Computed values

RPBE ΔSCF on r²SCAN+rVV10 geometries predicts that a W atom (in F5W; bonded to 5 F, and to 2 O of the surface) of the adsorbed product of the step WF6 → WF5* + F* on Mo(110)-(2×1) with 0.5 ML of O in threefold hollow sites (surface coverage 0.89 nm⁻²) (remark: not checked against measurements; the product may have lower forms; less sure for a transition metal in a compound) has a core-level W 4f7/2 binding-energy shift (relative to W bonded to 6 F in gaseous WF6, after adding the adsorbate-free surface's work function) of -6.12 eV.
PBEsol ΔSCF on r²SCAN+rVV10 geometries predicts that a W atom (bonded to 4 N, and to 2 O of the surface) of intact adsorbed W(NtBu)2(NMe2)2 on bare α-Al2O3(0001) (coverage 0.73 per nm²) (remark: not checked against measurements; less sure, as electrons probably drifted into a level that the hole pulls down; less sure for a transition metal in a compound) has a core-level W 4f7/2 binding-energy shift (relative to W bonded to 4 N in gaseous W(NtBu)2(NMe2)2) of 1.58 eV.
PBEsol ΔSCF on r²SCAN+rVV10 geometries predicts that a W atom (bonded to 6 F, and to Ru of the surface) of intact adsorbed WF6 on bare Ru(0001) (coverage 0.99 per nm²) (remark: not checked against measurements; less sure for a transition metal in a compound) has a core-level W 4f7/2 binding-energy shift (relative to W bonded to 6 F in gaseous WF6, after adding the adsorbate-free surface's work function) of -6.14 eV.
PBEsol ΔSCF on r²SCAN+rVV10 geometries gives a surface W atom (bonded to 2 N; 0.4 Å below the surface's top heavy atom; one of 8 alike) of bare tetragonal W2N(001), of the β-Mo2N type (remark: its lab check passed, but had no case like this; the surface is metastable, as it has a lower form) a core-level W 4f7/2 binding-energy shift (relative to the substrate's own line) of -0.27 eV.
PBEsol ΔSCF on r²SCAN+rVV10 geometries predicts that a W atom (in F5W; bonded to 5 F, and to Si of the surface) of reacted WF6 (split into F5W (on Si) and F (on Si)) on bare NiSi(010), in the setting Pnma, whose b is the shortest axis (coverage 0.89 per nm²) (remark: not checked against measurements; the thin slab distorts; the surface is metastable, as it has a lower form; other products may be lower; less sure for a transition metal in a compound) has a core-level W 4f7/2 binding-energy shift (relative to W bonded to 6 F in gaseous WF6, after adding the adsorbate-free surface's work function) of -6.81 eV.
r²SCAN ΔSCF on r²SCAN+rVV10 geometries predicts that a W atom (in C12H31N4W; bonded to 4 N, and to O of the surface) of reacted W(NtBu)2(NMe2)2 (turned into C12H31N4W (with H from the slab, on O)) on (0001) surface of α-quartz (SiO2) with 9.7 geminal silanol groups per nm² (surface coverage 0.70 nm⁻²) (remark: not checked against measurements; other products may be lower; less sure for a transition metal in a compound) has a core-level W 4f7/2 binding-energy shift (relative to W bonded to 4 N in gaseous W(NtBu)2(NMe2)2) of 0.51 eV, an initial-state part of the W 4f7/2 shift (relative to W bonded to 4 N in gaseous W(NtBu)2(NMe2)2) of 1.10 eV and a final-state (screening) part of the W 4f7/2 shift (relative to W bonded to 4 N in gaseous W(NtBu)2(NMe2)2) of -0.59 eV.
PBEsol ΔSCF on r²SCAN+rVV10 geometries gives a W atom (bonded to 4 N) of gaseous bis(tert-butylimido)bis(dimethylamido)tungsten (W(NtBu)2(NMe2)2) (gas phase, single molecule) (remark: its lab check passed, but lacked some of these elements; less sure for a transition metal in a compound) a core-level W 4f7/2 binding-energy shift (relative to W bonded to 6 F in gaseous WF6) of -7.31 eV.
r²SCAN ΔSCF on r²SCAN+rVV10 geometries gives a W atom (in F5W; bonded to 5 F, and to 2 Al of the surface) of reacted WF6 (split into F5W (on Al) and F (on Al)) on bare Al(111) (coverage 0.91 per nm²) (remark: not checked against measurements; other products may be lower; less sure for a transition metal in a compound) a core-level W 4f7/2 binding-energy shift (relative to W bonded to 6 F in gaseous WF6, after adding the adsorbate-free surface's work function) of -8.81 eV, an initial-state part of the W 4f7/2 shift (relative to W bonded to 6 F in gaseous WF6, after adding the adsorbate-free surface's work function) of -4.14 eV and a final-state (screening) part of the W 4f7/2 shift (relative to W bonded to 6 F in gaseous WF6, after adding the adsorbate-free surface's work function) of -4.67 eV.
PBEsol ΔSCF on r²SCAN+rVV10 geometries predicts that a W atom (in Cl3OW; bonded to O and 3 Cl, and to 2 Ru and Al of the surface) of reacted WOCl4 (split into Cl3OW (on Al and Ru) and Cl (on Al and Ru)) on clean RuAl(110) (surface coverage 1.00 nm⁻²) (remark: not checked against measurements; other products may be lower; less sure for a transition metal in a compound) has a core-level W 4f7/2 binding-energy shift (relative to W bonded to O and 4 Cl in gaseous WOCl4, after adding the adsorbate-free surface's work function) of -4.81 eV.
PBEsol ΔSCF on r²SCAN+rVV10 geometries predicts that a W atom (bonded to 6 F, and to O of the surface) of intact adsorbed WF6 on (2×2)-O_fcc/Ir(111) at θ_O = 0.25 (surface coverage 0.98 nm⁻²) (remark: not checked against measurements; partly dissociated, with a bond stretched by over 18%; a bond of the surface opens; less sure for a transition metal in a compound) has a core-level W 4f7/2 binding-energy shift (relative to W bonded to 6 F in gaseous WF6, after adding the adsorbate-free surface's work function) of -5.00 eV.
PBEsol ΔSCF on r²SCAN+rVV10 geometries gives a W atom (in Cl2W; bonded to 2 Cl, and to 4 Si and 3 Co of the surface) of reacted WCl5 (split into Cl2W (on Co and Si), 2 × Cl (on Si) and Cl (on Co and Si)) on clean CoSi2(111) with the surface stacking sequence Si/Co/Si (surface coverage 0.91 nm⁻²) (remark: not checked against measurements; other products may be lower; less sure for a transition metal in a compound) a core-level W 4f7/2 binding-energy shift (relative to W bonded to 6 F in gaseous WF6, after adding the adsorbate-free surface's work function) of -8.60 eV.
r²SCAN ΔSCF on r²SCAN+rVV10 geometries gives a W atom (bonded to O and 4 Cl) of gaseous tetrachlorooxotungsten (WOCl4) (gas phase, single molecule) (remark: its lab check passed, but lacked some of these elements; functionals disagree widely; less sure for a transition metal in a compound) a core-level W 4f7/2 binding-energy shift (relative to W bonded to 6 F in gaseous WF6) of -2.98 eV, an initial-state part of the W 4f7/2 shift (relative to W bonded to 6 F in gaseous WF6) of -1.98 eV and a final-state (screening) part of the W 4f7/2 shift (relative to W bonded to 6 F in gaseous WF6) of -1.00 eV.